First-principles data

crystal & case & method & cell spin magnetic moment [μB] & largest atomic spin magnetic moment [μB] \\
\hline
β-ZrNCl & point defect S_Cl, sublattice concentration 1/8 & r2SCAN+D3(BJ) & 0.943 & 0.203 \\